Calculations on an isolated sheet of ordered Hf0.5Zr0.5S3 with DFT (PBEsol) yield a mixing enthalpy ΔH_mix with respect to ZrS3 and HfS3 in the same 2D structure of -0.028 meV per atom.